DFT results

MgCdZn3O5 (magnesium cadmium zinc oxide) (R3m), Al(Cd), sublattice concentration 1/4 by PBE → energy of substitution -4.44 eV
TiCuAl4 (I4/mmm), Ge substituting for Al, 1 in 16 by PBEsol → energy of substitution -0.77 eV
wurtzite zinc sulfide, Se(S), sublattice concentration 1/18 by SevenNet-l3i5 (machine-learned potential) → energy of substitution 0.27 eV
HfNbC2 (hafnium niobium carbide) (Pmmm), Zr(Hf), +0.8% biaxial strain in the (100) plane (cubic {110}), 1 in 8 substituted by PBE (remark: doubtful) → energy of substitution 0.21 eV
Hf2TaWC3 (hafnium tantalum tungsten carbide) (R3m), Zr(Ta), sublattice concentration 1/4 by PET-OMat-S (machine-learned potential) → energy of substitution -0.23 eV
K3Mo2O7I (P63/mmc), Nb substituting for Mo, 1 in 4 by PBEsol → energy of substitution 0.00 eV
KCu4S3 (P4/mmm), P substituting for S (8-fold site), 1 in 12 by PBEsol → energy of substitution -0.04 eV
Sn2Ge3Si3 (P1), Al(Si) (site 4 of 6), sublattice concentration 1/12 by PBEsol → energy of substitution 0.07 eV
Sn5Ge4Si (Cm), Sb(Sn) (site 3 of 5), sublattice concentration 1/15 by PBE (remark: doubtful: it includes the strain energy of another functional's geometry) → energy of substitution 0.18 eV
Ru-Cu-Al compound RuCuAl (F-43m), Zn(Al), sublattice concentration 1/8 by MACE-MPA-0 (machine-learned potential) → energy of substitution 0.78 eV
B20 CoSi (P213), Pd substituting for Co, 1 in 16 by MACE-MPA-0 (machine-learned potential) → energy of substitution 0.84 eV
TaMoSe3Te (P3m1), P(Se) (site 1 of 3), sublattice concentration 1/12 by rev-vdW-DF2 → energy of substitution 0.98 eV
In3GaO6 (R3), Cd substituting for Ga, 1 in 4 by revTPSS (remark: doubtful: it includes the strain energy of another functional's geometry) → energy of substitution 3.93 eV
In2GaAsSb2 (P3m1), Te(Sb) (next to 1 Ga and 3 In), sublattice concentration 1/8 by MACE-MPA-0 (machine-learned potential) → energy of substitution -0.26 eV
fluorite-type CoSi2 (Fm-3m), Au substituting for Co, 1 in 8 by PBEsol → energy of substitution 1.92 eV
rhombohedral KNbO3 (R3m), Ti substituting for Nb, 1 in 7 by PBE (remark: doubtful) → energy of substitution 1.55 eV
PtSeTe (P-3m1), Rh(Pt) (next to 6 Te), sublattice concentration 1/8 by r²SCAN+rVV10 (remark: doubtful: it includes the strain energy of another functional's geometry) → energy of substitution -0.19 eV
PdSe2 (Pa-3), Br substituting for Se, 1 in 16 by PBEsol → energy of substitution 0.16 eV
rutile-type silica, Al(Si), sublattice concentration 1/8 by PET-OMat-S+D3(BJ) (machine-learned potential) → energy of substitution 1.22 eV
Bi2Sb2S3Te3 (Cm), Sn(Bi) (next to 6 S), sublattice concentration 1/6 by r²SCAN+D3(BJ) (remark: doubtful: it includes the strain energy of another functional's geometry) → energy of substitution 0.31 eV
Ti2GeSi3 (C2), Zr(Ti) (next to 3 Ge and 7 Si), sublattice concentration 1/12 by r²SCAN (remark: doubtful: it includes the strain energy of another functional's geometry) → energy of substitution 0.16 eV
Ir-Rh-Al compound IrRhAl4 (I4/mmm), Zn(Rh), sublattice concentration 1/4 by PBE+rVV10L (remark: doubtful: it includes the strain energy of another functional's geometry) → energy of substitution 2.64 eV
W3MoS8 (tungsten molybdenum sulfide) (Pmm2), As(S) (site 1 of 4), sublattice concentration 1/16 by r²SCAN+D3(BJ) → energy of substitution 2.19 eV
HfSnO4 (Cmmm), Bi substituting for Sn, under +1.6% of biaxial strain in the (100) plane ({110} on the underlying tetragonal axes), 1 in 4 by PBE → energy of substitution 2.32 eV
BaCaTi2O6 (barium calcium titanium oxide) (Amm2), Sr(Ba), sublattice concentration 1/4 by r²SCAN+rVV10 → energy of substitution -0.24 eV
Ge2SbAlTe5 (P3m1), I(Te) (next to 6 Ge), sublattice concentration 1/20 by LDA (remark: doubtful: it includes the strain energy of another functional's geometry) → energy of substitution -0.52 eV
Ge3Si3N8 (C2), S(N) (site 2 of 4), sublattice concentration 1/16 by PBE (remark: doubtful: it includes the strain energy of another functional's geometry) → energy of substitution 3.31 eV
ScIn2AlO6 (scandium indium aluminum oxide) (R3), Zn(Al), sublattice concentration 1/4 by MACE-MPA-0 (machine-learned potential) → energy of substitution 4.88 eV
HgZnS2 (mercury zinc sulfide) (P3m1), Cl(S) (site 1 of 6), sublattice concentration 1/18 by LDA (remark: doubtful: it includes the strain energy of another functional's geometry) → energy of substitution 0.06 eV
Sn2SeS3 (R-3m), As substituting for S, 1 in 12 by PBE → energy of substitution 1.64 eV
InGaPAs (Cm), S(P) (next to 3 Ga and 1 In), sublattice concentration 1/8 by r²SCAN (remark: doubtful: it includes the strain energy of another functional's geometry) → energy of substitution 0.25 eV
zirconium nitride chloride, Br(Cl) in a sheet, sublattice concentration 1/8 by MACE-MPA-0 (machine-learned potential) → energy of substitution 0.37 eV